First-principles data

r2SCAN on HSE06 geometries run on alpha-aluminium oxide, vanadium substituting for Al, charge +1, spin 1/2, about C1 symmetry, nucleus: Al with 6 O at 1.85 to 1.96 Å, 3.28 Å from the atom with the most spin (remark: the isotropic part lacks core polarization) finished: isotropic ²⁷Al hyperfine coupling a = 12.0 MHz, axial ²⁷Al hyperfine coupling b (A∥ = a + 2b) = 1.20 MHz
DD-PBE0 on HSE06 geometries run on wurtzite AlN (space group P63mc), Ga on Al's site next to Mg on Al's site, charge 0, spin 1/2, about Cs symmetry, nucleus: Al with 4 N at 1.88 to 1.89 Å, 2.89 Å from the atom with the most spin (remark: the isotropic part lacks core polarization) finished: isotropic ²⁷Al hyperfine coupling a = 4.32 MHz, axial ²⁷Al hyperfine coupling b (A∥ = a + 2b) = 0.42 MHz